First-principles data

| crystal | symmetry | case | method | remark | result | expt. |
|---|---|---|---|---|---|---|
| Hf5ZrN5 | C2/m | interstitial B | DFT (r2SCAN) | - | binding energy of one added B atom 1.82 eV; volume that one added B atom takes up 4.8 Å³; change of the cell's net moment with one B atom added 0.00 μB | - |
| cadmium selenite (CdSeO₃) | Pnma, no. 62 | - | r2SCAN+rVV10 | - | calculated band gap 3.8 eV | - |
| Fe-langasite Sr₃Fe₃NbSi₂O₁₄ | - | - | hybrid DFT (HSE06) | - | calculated band gap 4.1 eV | - |
| Ti₄AlN₂ | Cmcm, no. 63 | (130)-oriented surface | the study of adsorption in HSE06+D4 (starting from r2SCAN's structures) | - | adsorption energy of H by HSE06+D4 -1.30 eV; adsorption energy of OH by HSE06+D4 -2.11 eV; adsorption energy of H less that of OH by HSE06+D4 0.81 eV | - |
| PdTlAs | P4/nmm | - | DFT (r2SCAN) | - | net magnetic moment 0.0 μB per atom | - |
| Ir₂Zn₅ | C2/c, no. 15 | - | DFT (r2SCAN) | - | formation energy -0.2 eV per atom | - |
| Co₇Pt | Fm-3m, no. 225 | dilute Cu impurity | DFT (r2SCAN) | - | heat of solution of Cu 0.20 eV; heat of solution of Cu at saturation 0.25 eV; change of volume by one atom of Cu -5.3 Å³; excess of the heat at saturation over that from the element 0.05 eV | - |
| Al2Te5 | I4/m | - | r2SCAN+rVV10 | - | calculated band gap 1.5 eV | - |
| SrNi₂Ge₂ | I4/mmm, no. 139 | - | DFT (r2SCAN) | - | shear modulus 40 GPa; Young's modulus 100 GPa | - |
| CuGeAsSe | R3m, no. 160 | - | hybrid DFT (HSE06) | - | calculated band gap 0.0 eV | - |
| PbZrO4 | P2/c | - | DFT (r2SCAN) | - | bulk modulus 150 GPa | - |
| AgHg₂InS₄ | Cm, no. 8 | - | r2SCAN+rVV10 | - | shear modulus 13 GPa; Young's modulus 36 GPa | - |
| Nb₃N₂ | Immm, no. 71 | - | DFT (r2SCAN) | - | shear modulus 118 GPa; Young's modulus 310 GPa | - |
| L12 NbZn₃ | Pm-3m, no. 221 | - | DFT (r2SCAN) | - | net magnetic moment 0.0 μB per atom | - |
| CaMo₁₆O₄₄ | R-3, no. 148 | - | DFT (r2SCAN) | - | density 4.09 g/cm³; energy above competing phases 5 meV/atom; cohesive energy 5.73 eV/atom; states at Fermi level 0.17 per eV per atom | - |
| Bi₂OS₂ | P4/nmm, no. 129 | Ni interstitial (Niᵢ) | r2SCAN+rVV10, against HSE06's band edges | - | defect's donor level, below the conduction-band bottom 0.35 eV; defect's deepest level, from the nearer band edge 0.35 eV | - |
| NdAsTe | Pnma | (111) surface | r2SCAN+rVV10 | - | surface energy 0.9 J/m² | - |
| Cr₃Ir₇ | Amm2, no. 38 | - | DFT (r2SCAN) | - | density 18.27 g/cm³; energy above competing phases 67 meV/atom; cohesive energy 6.22 eV/atom; states at Fermi level 0.61 per eV per atom | - |
| RuMo₂Se₄ | P-1, no. 2 | - | r2SCAN+rVV10 | - | density 6.81 g/cm³; energy above competing phases -14 meV/atom; cohesive energy 4.87 eV/atom | - |
| NaBi₅Nb₄O₁₈ | Cm, no. 8 | - | G0W0@r2SCAN | - | calculated band gap by G0W0 4.22 eV | Na0.5Bi2.5Nb2O9 (alloy, Aurivillius, Cmc21): optical gap = 3.46 eV (ceramic, 298 K, Tauc-Lorentz gap, spectroscopic ellipsometry) |
| Cu2CdSnTe3S | Cm | - | DFT (r2SCAN) | - | net magnetic moment 0.0 μB per atom | - |
| CaMnSnO₄ | Pmc2₁, no. 26 | neutral vacant O site (Va_O) | r2SCAN+U | - | change of the net moment by a vacancy 0.00 μB | - |
| CaTlBi2 | P4/mmm | (311) surface | r2SCAN+rVV10 | - | surface energy 0.6 J/m² | - |
| K3BiTe3 | P213 | - | hybrid DFT (HSE06) | - | calculated band gap 2.1 eV | - |
| CuV₂Te₄ | C2/m, no. 12 | - | r2SCAN+rVV10 | the magnetic order is undecided | net magnetic moment 0.5 μB per atom | - |
| HfPdGe | P2₁/m, no. 11 | - | RPBE | - | adsorption energy of CO by RPBE -1.633 eV | - |
| CdIn₄Sb₄Se | R3m, no. 160 | (11-20)-oriented surface | DFT (r2SCAN) | - | surface energy 0.4 J/m² | - |
| Ca3Ga3NbSi2O14 | P321 | - | hybrid DFT (HSE06) | - | electronic permittivity 3.19; lowest optical vibration at Γ 52 cm⁻¹; highest vibration at Γ, with the longitudinal shift 1049 cm⁻¹ | - |
| ScVSi | P4/nmm, no. 129 | - | r2SCAN+rVV10 | the magnetic order is undecided | net magnetic moment 0.2 μB per atom | - |
| Ga₂Si₂O₇ | C2/m, no. 12 | - | DFT (r2SCAN) | - | electronic permittivity by r2SCAN 3.22 | - |
| AgCu₂AsTe₄ | I-42m, no. 121 | - | DFT (r2SCAN) | - | net magnetic moment 0.0 μB per atom | - |
| BaPt₄GaGe | Cmmm, no. 65 | - | r2SCAN+rVV10 | - | density 13.84 g/cm³; energy above competing phases 87 meV/atom; cohesive energy 5.51 eV/atom; states at Fermi level 0.30 per eV per atom | - |